First-principles data

| Crystal | Case | Theory | Result |
|---|---|---|---|
| layered hexagonal (held flat) AlN with Fe on 8.33% of the cation sites | stress-free, one quasi-random Al44Fe4N48 cell | r2SCAN+rVV10 | average Bader charge of Al 2.53 e; average Bader charge of Fe 1.57 e; average Bader charge of N -2.45 e |
| rocksalt-structured Al0.75Sc0.25N with 4.17% of its cation sites taken by Zn and 4.17% by Hf | cell and ions relaxed to zero stress, single Al32Sc12Hf2Zn2N48 SQS cell | r2SCAN+rVV10 | average Bader charge of Al 2.52 e; average Bader charge of Sc 1.90 e; average Bader charge of Zn 1.14 e; average Bader charge of Hf 2.42 e; average Bader charge of N -2.31 e |
| NaCl-type Al0.67Sc0.33N with silicon substituting for 4.17% of the cations and carbon for 4.17% of the anions | cell and ions relaxed to zero stress, single Al30Sc16Si2C2N46 SQS cell | r2SCAN+rVV10 | average Bader charge of Al 2.52 e; average Bader charge of Sc 1.88 e; average Bader charge of Si 2.99 e; average Bader charge of N -2.31 e; average Bader charge of C -2.78 e |
| AlN:Y (33.3 cat%), layered hexagonal structure with the layers fixed flat | Al32Y16N48 SQS supercell, one configuration, coherent with wurtzite (0001) at +3% biaxial strain | r2SCAN+rVV10 | average Bader charge of Al 2.49 e; average Bader charge of Y 1.95 e; average Bader charge of N -2.31 e |
| sphalerite-structure AlN:(Sr,Ti) with 8.33 at.% Sr and 8.33 at.% Ti relative to all cations | cell and ions relaxed to zero stress, single Al40Sr4Ti4N48 SQS cell | r2SCAN+rVV10 | average Bader charge of Al 2.48 e; average Bader charge of Ti 2.02 e; average Bader charge of Sr 1.41 e; average Bader charge of N -2.36 e |
| rock salt AlN with Be on 4.17% of the cation sites and Ti on 4.17% of the cation sites | stress-free, one quasi-random Al44Be2Ti2N48 cell | r2SCAN+rVV10 | average Bader charge of Al 2.54 e; average Bader charge of Ti 2.12 e; average Bader charge of Be 1.75 e; average Bader charge of N -2.49 e |
| layered hexagonal AlN co-doped with 8.33 cat% Sr and 8.33 cat% Zr, held flat | cell and ions relaxed to zero stress, single Al40Sr4Zr4N48 SQS cell | r2SCAN+rVV10 | average Bader charge of Al 2.50 e; average Bader charge of Sr 1.38 e; average Bader charge of Zr 2.33 e; average Bader charge of N -2.40 e |
| layered hexagonal AlN co-doped with 8.33 cat% Zn and 8.33 cat% Ti, held flat | Al40Zn4Ti4N48 SQS supercell, one configuration, coherent with wurtzite (0001) at -3% biaxial strain | r2SCAN+rVV10 | average Bader charge of Al 2.52 e; average Bader charge of Zn 1.09 e; average Bader charge of Ti 2.04 e; average Bader charge of N -2.36 e |
| layered hexagonal AlN co-doped with 8.33 cat% Ca and 8.33 cat% Hf, held flat | Al40Ca4Hf4N48 SQS supercell, one configuration, coherent with wurtzite (0001) at +3% biaxial strain | r2SCAN+rVV10 | average Bader charge of Al 2.51 e; average Bader charge of Ca 1.37 e; average Bader charge of Hf 2.35 e; average Bader charge of N -2.41 e |
| rocksalt-structured AlN with 4.17% of its cation sites taken by Sr and 4.17% by Hf | cell and ions relaxed to zero stress, single Al44Sr2Hf2N48 SQS cell | r2SCAN+rVV10 | average Bader charge of Al 2.53 e; average Bader charge of Hf 2.42 e; average Bader charge of Sr 1.35 e; average Bader charge of N -2.48 e |
| layered hexagonal Al0.67Sc0.33N co-doped with 8.33 cat% Ca and 8.33 cat% Si, held flat | cell and ions relaxed to zero stress, single Al24Sc16Si4Ca4N48 SQS cell | r2SCAN+rVV10 | average Bader charge of Al 2.50 e; average Bader charge of Sc 1.88 e; average Bader charge of Si 3.08 e; average Bader charge of Ca 1.41 e; average Bader charge of N -2.25 e |
| sphalerite-structure Al0.67Sc0.33N:(Zn,Hf) with 2.08 at.% Zn and 2.08 at.% Hf relative to all cations | cell and ions relaxed to zero stress, single Al30Sc16HfZnN48 SQS cell | r2SCAN+rVV10 | average Bader charge of Al 2.48 e; average Bader charge of Sc 1.86 e; average Bader charge of Zn 1.04 e; average Bader charge of Hf 2.29 e; average Bader charge of N -2.24 e |
| polar orthorhombic (Pca21) Hf0.5Zr0.5O2 with Al on 6.25% of the cation sites and Ta on 6.25% of the cation sites | (001) film, 0% biaxial strain, one Hf14Zr14Al2Ta2O64 SQS | r2SCAN+rVV10 | average Bader charge of Al 2.60 e; average Bader charge of Hf 2.73 e; average Bader charge of Zr 2.69 e; average Bader charge of Ta 3.04 e; average Bader charge of O -1.36 e |
| layered hexagonal (held flat) AlN with Ga on 8.33% of the cation sites and Lu on 8.33% of the cation sites | stress-free, one quasi-random Al40Ga4Lu4N48 cell | r2SCAN+rVV10 | average Bader charge of Al 2.52 e; average Bader charge of Ga 1.72 e; average Bader charge of Lu 1.92 e; average Bader charge of N -2.40 e |
| sphalerite-structure AlN:(Ga,La) with 12.5 at.% Ga and 12.5 at.% La relative to all cations | cell and ions relaxed to zero stress, single Al36Ga6La6N48 SQS cell | r2SCAN+rVV10 | average Bader charge of Al 2.48 e; average Bader charge of La 1.80 e; average Bader charge of Ga 1.59 e; average Bader charge of N -2.29 e |